Formula; System; Functional; Remark; Ionization energy from the bulk VBM averaged over both surfaces [eV]
Pca2_1 HfO₂ (110) slab in vacuum (8 cation layers); c as the polar axis, biaxial strain of +1.5%, no adsorbates; one-shot HSE06 on r2SCAN+rVV10 orbitals and geometries; "this method missed its lab check; the k-mesh can miss a band edge"; 6.99
slab model of the monoclinic Hf₀.₅Zr₀.₅O₂ (011) surface (P21/c, free-standing, 8 cation layers); 1 H₂O adsorbed on each side of the slab per 38 Å² cell, alternating Hf and Zr cation planes; one-shot HSE06 on r2SCAN+rVV10 orbitals and geometries; "this method missed its lab check; sensitive to the arrangement of H; the k-mesh can miss a band edge"; 6.91